Relaxed structures from a DFT study of interstitial O near the interface of amorphous Al2O3 on β-Ga2O3(-201)

They can include metastable forms and reference structures, such as a clean host or a free molecule. Learned potentials proposed many of the starting structures, and made any amorphous part.

A periodic cell (Al96Ga120O325, charge +1, net moment 1 μB), relaxed in HSE06:
541
Lattice="10.9108 10.5813 0 -10.2616 10.5813 0 0 0 25.3893" pbc="T T T"
Al 0.469 9.934 0.03
Al 0.789 20.524 0.028
Ga -4.619 8.688 0.116
Ga 5.97 8.686 0.113
Ga 3.674 6.661 0.216
Ga 3.998 17.24 0.223
Ga -0.713 2.257 0.349
Ga 1.687 4.237 0.435
Ga -2.427 10.729 0.424
Ga 8.157 10.729 0.42
Ga -0.386 12.836 0.358
Ga 2.009 14.819 0.446
O 3.374 4.857 0.816
O -5.142 6.945 0.772
O 5.445 6.945 0.77
O 3.695 15.438 0.824
O -2.982 9.081 1.027
O 7.606 9.079 1.024
O 0.985 2.672 1.073
O 0.401 5.518 1.066
O -5.823 9.955 1.103
O 4.764 9.956 1.101
O 1.309 13.253 1.083
O 0.723 16.099 1.075
O -2.194 6.133 1.16
O -0.669 11.051 1.178
O 9.916 11.051 1.174
O -6.376 12.493 1.234
O 4.205 12.492 1.239
O -4.054 14.598 1.154
O 6.526 14.599 1.16
O -1.872 16.714 1.168
O 2.61 7.693 1.288
O -0.1 8.495 1.315
O -8.741 10.429 1.318
O 1.845 10.428 1.32
O -3.611 12.016 1.259
O 6.973 12.016 1.258
O 2.933 18.273 1.292
O 0.223 19.074 1.318
O -1.78 3.385 1.408
O -1.446 13.966 1.421
Ga -4.141 5.886 2.01
Ga -3.813 16.47 2.008
Ga -5.925 14.343 2.075
Ga 4.659 14.343 2.083
Ga 1.034 7.191 2.241
Ga -1.9 8.027 2.179
Ga -7.374 9.279 2.158
Ga 3.213 9.28 2.156
Ga -8.193 12.183 2.225
Ga 2.396 12.184 2.232
Ga -1.577 18.609 2.183
Ga 1.359 17.772 2.25
Ga -5.198 11.375 2.409
Ga 5.387 11.376 2.412
Ga -1.219 4.948 2.471
Ga -2.995 13.482 2.474
Ga 7.586 13.481 2.475
Ga -0.889 15.529 2.482
Ga 0.252 10.111 2.626
Ga 0.574 20.689 2.626
O 2.755 3.214 3.148
O 4.93 5.315 3.11
O -3.475 7.364 3.139
O 7.108 7.366 3.14
O 5.255 15.896 3.116
O 3.079 13.795 3.159
O -0.7 6.715 3.255
O -6.951 10.97 3.291
O 3.633 10.97 3.295
O -4.761 13.108 3.328
O 5.822 13.107 3.332
O -0.376 17.295 3.266
O -2.928 4.637 3.356
O 2.065 6.032 3.423
O -6.304 8.188 3.415
O 4.28 8.191 3.413
O 1.475 8.834 3.41
O -1.337 9.454 3.448
O 9.246 9.453 3.447
O -2.603 15.217 3.362
O 2.392 16.612 3.432
O 1.801 19.414 3.41
O 0.614 1.08 3.474
O -4.137 10.258 3.508
O 6.447 10.258 3.504
O 0.94 11.661 3.485
O -0.077 3.928 3.559
O 8.638 12.347 3.596
O -1.946 12.351 3.607
O 0.252 14.511 3.578
Ga 3.776 6.498 3.939
Ga 1.646 4.358 4.049
Ga -4.605 8.537 4.002
Ga 5.979 8.539 4.004
Ga 4.103 17.079 3.951
Ga -0.589 2.265 4.138
Ga 1.977 14.94 4.067
Ga -2.475 10.685 4.152
Ga 8.108 10.685 4.151
Ga -0.261 12.847 4.152
Ga -0.839 6.877 5.122
Ga -7.076 11.096 5.147
Ga 3.51 11.102 5.149
Ga -0.512 17.452 5.136
Ga -3.034 4.76 5.202
Ga 1.368 8.957 5.245
Ga -4.89 13.225 5.182
Ga 5.695 13.223 5.189
Ga -2.711 15.343 5.207
Ga 1.697 19.529 5.247
O -1.331 5.205 5.719
O 0.837 7.282 5.736
O -7.528 9.428 5.741
O 3.052 9.436 5.745
O -5.376 11.539 5.708
O 5.208 11.538 5.713
O 7.388 13.659 5.746
O -1.01 15.78 5.736
O 1.167 17.854 5.739
O 3.659 6.606 5.849
O -3.2 13.661 5.76
O 1.481 4.485 5.914
O -1.977 8.046 5.95
O -4.725 8.7 5.887
O 5.857 8.707 5.887
O -6.039 14.414 5.944
O 4.547 14.414 5.949
O 1.816 15.062 5.934
O 3.99 17.18 5.861
O -0.732 2.383 5.985
O -4.179 5.949 5.952
O 0.201 10.162 6.003
O -2.578 10.834 5.996
O 7.999 10.828 5.992
O -8.215 12.286 5.951
O 2.381 12.288 5.973
O -0.4 12.966 6.005
O -3.856 16.535 5.953
O -1.657 18.617 5.964
O 0.519 20.734 5.983
Ga 2.654 3.251 6.944
Ga 4.837 5.386 6.927
Ga 1.886 6.235 6.935
Ga -3.538 7.479 6.945
Ga -6.496 8.342 6.928
Ga 4.086 8.354 6.919
Ga 5.17 15.959 6.941
Ga 0.485 1.129 6.968
Ga -0.314 4.14 6.974
Ga 7.042 7.484 6.957
Ga -1.361 9.579 6.985
Ga 9.22 9.582 6.982
Ga -4.341 10.472 6.957
Ga 6.244 10.477 6.966
Ga 0.823 11.713 6.991
Ga -2.163 12.6 7.01
Ga 8.417 12.604 7.006
Ga 3.001 13.829 6.967
Ga 0.017 14.72 6.989
Ga 2.216 16.808 6.953
O 2.513 7.782 7.948
O 2.838 18.361 7.944
O 0.89 2.898 7.97
O -1.871 3.573 8.002
O 3.079 5.027 7.955
O 0.34 5.658 7.996
O -5.318 7.124 7.971
O 5.264 7.14 7.951
O -3.133 9.217 7.973
O 7.443 9.221 7.99
O -5.886 9.89 7.953
O 4.701 9.889 7.97
O -0.966 11.366 8.024
O 9.621 11.353 7.995
O -3.729 12.019 8
O 6.855 12.024 7.994
O 1.237 13.482 7.989
O -1.543 14.141 8.033
O 3.421 15.606 7.987
O 0.658 16.24 7.995
O -2.508 6.421 8.216
O -0.329 8.524 8.234
O -8.743 10.638 8.203
O 1.854 10.649 8.234
O -6.574 12.762 8.173
O 4.037 12.769 8.213
O -4.386 14.91 8.213
O 6.207 14.9 8.216
O -2.199 16.988 8.242
O -0.008 19.097 8.221
Ga -7.045 11.077 8.731
Ga -4.898 13.227 8.721
Ga -3.02 4.76 8.802
Ga -0.815 6.843 8.792
Ga 1.372 8.961 8.776
Ga 3.558 11.084 8.764
Ga 5.719 13.224 8.785
Ga -2.703 15.325 8.815
Ga -0.498 17.423 8.789
Ga 1.691 19.536 8.761
Ga 0.746 3.039 9.825
Ga 2.899 5.17 9.81
Ga -5.424 7.241 9.836
Ga 5.138 7.312 9.801
Ga -3.228 9.309 9.823
Ga 9.5 11.48 9.847
Ga 1.142 13.617 9.838
Ga 7.338 9.349 9.852
Ga -1.085 11.507 9.877
Ga 3.307 15.733 9.853
O 2.448 3.474 10.345
O 4.605 5.636 10.321
O 0.281 1.354 10.388
O -3.733 7.659 10.418
O 6.838 7.667 10.413
O -1.58 9.828 10.425
O 9.024 9.799 10.408
O 0.607 11.962 10.419
O 2.823 14.052 10.405
O 4.993 16.162 10.433
O -4.447 10.489 10.542
O -0.393 4.237 10.625
O -6.593 8.421 10.612
O 3.98 8.458 10.623
O 1.237 9.102 10.639
O 6.179 10.553 10.615
O -7.167 11.207 10.592
O 3.438 11.222 10.626
O 8.351 12.68 10.628
O -5.002 13.319 10.587
O -0.001 14.847 10.601
O 1.571 19.667 10.622
O -3.122 4.885 10.671
O 1.795 6.351 10.676
O -0.934 6.999 10.662
O -2.24 12.705 10.739
O 5.619 13.342 10.652
O -2.819 15.393 10.723
O 2.157 16.922 10.663
O -0.609 17.565 10.658
Ga -3.861 11.976 11.5
Ga -1.935 3.644 11.645
Ga -5.993 9.957 11.618
Ga 4.63 9.987 11.633
Ga -8.935 10.858 11.604
Ga 1.661 10.871 11.635
Ga 6.801 12.096 11.636
Ga -6.781 12.985 11.596
Ga -1.464 14.274 11.625
Ga -4.705 15.201 11.555
Ga 0.227 5.766 11.681
Ga -2.706 6.631 11.719
Ga 2.431 7.887 11.674
Ga -0.518 8.749 11.674
Ga 3.865 12.989 11.657
Ga 6.024 15.107 11.708
Ga 0.605 16.382 11.692
Ga -2.393 17.213 11.721
Ga 2.774 18.455 11.657
Ga -0.194 19.319 11.655
O 4.009 4.021 12.519
O 0.079 10.319 12.618
O -8.302 12.395 12.6
O 2.317 12.395 12.634
O -3.996 16.628 12.645
O 0.428 20.869 12.613
O -4.272 6.068 12.704
O -2.085 8.196 12.66
O -7.723 9.615 12.656
O 2.856 9.623 12.674
O -5.575 11.719 12.653
O 5.062 11.749 12.712
O 7.256 13.88 12.735
O 4.452 14.539 12.657
O -1.757 18.755 12.656
O -0.889 2.577 12.826
O -1.476 5.429 12.771
O 0.665 7.566 12.8
O -4.919 8.915 12.832
O 5.67 8.902 12.837
O 7.837 11.022 12.834
O -2.801 11.061 12.822
O -0.512 13.174 12.842
O -1.112 16.032 12.768
O 1.01 18.137 12.776
O 1.248 4.69 12.866
O -4.024 13.765 12.852
O 1.627 15.271 12.859
O 3.444 6.859 12.953
O 3.784 17.435 12.951
Ga 9.531 11.48 13.347
O -2.858 14.022 13.341
Ga 0.804 2.996 13.38
Ga -3.243 9.373 13.416
Ga 7.351 9.354 13.42
Ga -1.09 11.509 13.353
Ga 1.179 13.59 13.405
Ga 2.914 5.171 13.451
Ga -5.429 7.273 13.467
Ga 5.148 7.263 13.472
Ga 3.301 15.736 13.455
Al -7.771 9.76 14.427
Al 2.788 9.75 14.442
Al -5.586 11.824 14.47
Al 5.022 11.789 14.514
Al 7.235 13.958 14.532
Al -1.422 5.488 14.587
Al 0.552 7.673 14.616
Al -1.056 16.159 14.604
Al 0.92 18.27 14.592
O -6.12 10.181 14.93
O 4.45 10.162 14.937
O -3.98 12.277 15.034
O 6.646 12.338 14.992
O -2.018 3.876 15.069
O 0.198 5.998 15.121
O -8.948 10.844 15.136
O 0.579 16.615 15.123
O 0.748 2.912 15.208
O 2.149 8.266 15.172
O 1.631 10.858 15.153
O -1.206 11.572 15.186
O 9.423 11.564 15.183
O 1.156 13.513 15.236
O -1.465 14.574 15.222
O 6.019 15.105 15.215
O 2.515 18.85 15.154
O 2.904 5.051 15.258
O -2.558 6.662 15.311
O -5.23 7.369 15.313
O 5.347 7.38 15.31
O -3.306 9.462 15.271
O 7.269 9.501 15.259
Al -3.147 13.864 15.296
O 3.247 15.638 15.261
O -2.225 17.292 15.333
O -0.618 8.773 15.441
O -6.714 12.917 15.35
O 3.904 12.897 15.365
O -4.502 15.091 15.381
O -0.254 19.362 15.394
Al -4.14 6.058 15.921
Al -8.384 12.308 15.999
Al 2.26 12.296 15.99
Al -3.797 16.723 16.006
Al -3.017 11.189 16.136
Al 7.648 11.261 16.117
Al -6.172 14.497 16.13
Al 4.428 14.49 16.115
Al -0.924 2.738 16.208
Al -5.023 9.043 16.175
Al 5.564 9.07 16.163
Al -0.129 10.404 16.202
Al 10.524 10.376 16.165
Al -0.44 13.435 16.241
Al -2.131 8.203 16.39
Al 8.486 8.319 16.435
Al 1.384 5.183 16.452
Al 1.771 15.792 16.466
O -2.473 13.09 16.855
Al 2.32 8.356 16.979
Al 2.675 18.925 16.956
O 0.12 1.386 17.118
O -4.615 10.669 17.088
O 5.967 10.711 17.057
O 8.314 12.843 17.052
O -0.069 4.18 17.183
O 8.725 10.204 17.237
O 0.391 12.008 17.15
O 0.36 14.795 17.246
O 1.5 6.815 17.348
O -3.814 8.067 17.343
O 6.751 8.061 17.33
O -6.627 9.052 17.252
O 3.942 9.07 17.256
O -1.884 10.347 17.296
O 2.691 4.216 17.434
O -3.64 5.249 17.394
O 3.063 14.811 17.434
O 1.873 17.399 17.365
O 1.026 9.518 17.45
O -7.646 11.626 17.541
O -3.303 15.874 17.472
O 1.378 20.063 17.451
O 2.929 11.641 17.553
O -1.275 7.181 17.712
O 5.46 14.09 17.682
O -0.916 17.798 17.714
O -5.15 14.096 17.75
Al -6.169 10.717 17.916
Al 4.42 10.731 17.919
Al 7.323 13.973 18.088
Al -3.295 14.046 18.19
Al -9.178 11.03 18.289
Al 1.392 11.057 18.293
Al -2.37 5.931 18.376
Al -1.982 16.542 18.397
Al 0.33 7.406 18.708
Al 4.19 14.707 18.746
Al 0.69 18.025 18.711
Al 3.811 4.127 18.761
Al 8.129 11.105 18.828
Al -0.351 4.101 18.913
Al -2.474 11.053 18.909
O -2.102 4.243 18.971
Al 0.018 14.706 18.956
O -1.737 14.829 18.98
Al -3.953 8.244 19.121
Al 6.642 8.258 19.115
O -3.572 12.483 19.164
O 6.972 12.486 19.17
O 0.123 5.74 19.564
O 2.115 7.916 19.619
O 0.45 16.353 19.582
O 2.44 18.495 19.645
O 4.171 5.574 19.681
O -3.099 6.784 19.735
O -5.657 8.345 19.71
O 4.937 8.34 19.71
O 7.56 9.619 19.704
O -5.874 11.029 19.66
O 4.701 11.027 19.664
O 4.525 16.154 19.683
O -2.744 17.392 19.739
O -3.033 9.584 19.755
O 0.471 2.871 19.859
O -0.272 8.577 19.932
O -1.115 11.247 19.942
O 9.476 11.261 19.896
O 0.812 13.449 19.878
O 0.06 19.177 19.934
O -9.085 10.765 19.956
O 1.492 10.764 19.957
O -6.778 13.518 20.019
O 3.828 13.524 20.007
Al 3.614 7.189 20.131
Al 3.943 17.763 20.133
Al -5.03 12.647 20.261
Al 5.56 12.646 20.282
Al 1.937 3.061 20.834
Al 1.249 9.11 20.841
Al -6.16 9.718 20.796
Al 4.432 9.715 20.794
Al 2.286 13.645 20.839
Al -0.057 1.274 20.911
Al -1.502 9.577 20.91
Al 9.071 9.602 20.876
Al 0.281 11.848 20.931
O -4.435 14.305 20.936
Al 1.57 19.701 20.857
O 6.145 14.299 20.977
Al 5.038 5.303 21.34
Al 0.328 5.809 21.315
Al 0.66 16.409 21.331
Al -2.593 6.485 21.411
Al 5.365 15.881 21.357
Al -2.26 17.078 21.416
O 1.668 4.652 21.675
O 1.998 15.239 21.679
O -1.343 5.226 21.842
O -6.483 6.867 21.813
O 4.103 6.866 21.809
O -7.658 9.436 21.768
O 2.93 9.424 21.76
O -1.011 15.814 21.849
O -1.92 8.013 21.94
O 0.037 10.225 21.94
O -1.596 18.611 21.935
O 0.35 20.824 21.925
O 1.563 1.821 21.965
O 0.917 7.307 22.003
O -4.824 12.057 21.956
O 5.74 12.051 21.975
O 1.907 12.402 21.97
O 1.242 17.905 22.021
O -4.171 6.241 22.09
O 6.416 6.238 22.077
O -5.034 9.323 22.084
O 5.556 9.318 22.082
O -1.092 2.205 22.242
O -2.425 10.524 22.345
O 8.154 10.537 22.326
O -0.754 12.782 22.255
O 4.298 4.395 22.746
Al -4.641 13.711 22.749
Al 5.493 7.648 22.826
Al -5.096 7.651 22.831
Al -4.089 10.647 22.753
Al 6.495 10.646 22.753
Al 5.937 13.71 22.766
O 4.617 14.984 22.77
Al -1.696 3.726 22.908
Al -1.361 14.309 22.911
Al 2.661 4.756 23.168
Al -0.987 11.221 23.232
Al 9.593 11.225 23.22
Al 2.979 15.34 23.18
O -3.393 3.694 23.498
O -3.063 14.272 23.483
Al -7.475 9.415 23.559
Al 3.11 9.41 23.553
Al 1.734 1.721 23.686
Al 0.987 7.367 23.733
Al -1.953 8.294 23.684
Al 2.065 12.3 23.693
Al -1.627 18.878 23.68
Al 1.31 17.955 23.75
O -3.663 7.974 23.991
O 6.925 7.966 23.987
O 2.065 3.409 24.148
O -7.206 11.118 24.102
O 3.381 11.111 24.105
O 2.211 6.133 24.21
O -0.712 7.04 24.244
O -6.311 8.169 24.189
O 4.277 8.165 24.185
O 2.38 13.992 24.157
O 2.53 16.716 24.222
O 1.536 8.947 24.264
O -0.39 17.623 24.25
O 1.86 19.537 24.27
O 0.237 1.028 24.364
O -0.836 4.145 24.414
O -1.161 9.724 24.415
O 9.423 9.728 24.407
O 0.567 11.605 24.37
O -4.986 12.996 24.395
O 5.598 12.993 24.409
O -0.515 14.73 24.422
O -4.391 10.501 24.502
O 6.198 10.495 24.503
O 8.585 12.248 24.681
O -1.998 12.251 24.685
Al 4.817 11.549 25.148
Al -5.77 11.556 25.141
Al -3.443 13.454 25.143
Al 7.144 13.454 25.151
Al -0.999 5.657 25.297
Al -0.677 16.241 25.306
